DFT-HSE06 gives Al on Mg's site next to interstitial H in MgO (Fm-3m) (charge +1, spin 1/2, about Cs symmetry, nucleus: Mg with 1 H at 1.84 Å and 6 O at 2.03 to 2.43 Å, 1.84 Å from the atom with the most spin) (remark: this charge is never the stable one; the isotropic part lacks core polarization) an isotropic ²⁵Mg hyperfine coupling a of -0.89 MHz and an axial ²⁵Mg hyperfine coupling b (A∥ = a + 2b) of -0.97 MHz.

DLPNO-CCSD(T)/CBS//B3LYP-D4 plus ωB97M-V/SMD solvation predicts that the aqueous cleavage of the Si-O bond of Si(OH)F2-OH by two HF (3 further explicit waters, etchant at 1 mol/L, its parts already together, associative path) (remark: this method missed its lab check; in ωB97M-V/SMD it lies below a neighboring minimum, so is no barrier from that side) has a Gibbs energy of the second transition state relative to the separated reactants (H transfer, 25 °C) of 11.0 kJ/mol.